Simulation summary

Ca₃Ta₂O₈ (Cmce) | DFT-r2SCAN | average partial charge on calcium by Bader partitioning: 1.62 e | average partial charge on tantalum by Bader partitioning: 2.81 e | average partial charge on oxygen by Bader partitioning: -1.31 e
Ti₃Cu₄In₂ (P-3m1) | DFT-r2SCAN | average partial charge on titanium by Bader partitioning: 1.11 e | average partial charge on copper by Bader partitioning: -0.71 e | average partial charge on indium by Bader partitioning: -0.25 e
Cs3Hg2F9 (P-3m1) | DFT-r2SCAN | average partial charge on cesium by Bader partitioning: 0.93 e | average partial charge on mercury by Bader partitioning: 1.54 e | average partial charge on fluorine by Bader partitioning: -0.65 e
HfZrPd₂Cu₂In₂ (P-4m2) | DFT-r2SCAN | average partial charge on hafnium by Bader partitioning: 1.63 e | average partial charge on zirconium by Bader partitioning: 1.58 e | average partial charge on palladium by Bader partitioning: -1.20 e | average partial charge on copper by Bader partitioning: -0.53 e | average partial charge on indium by Bader partitioning: 0.12 e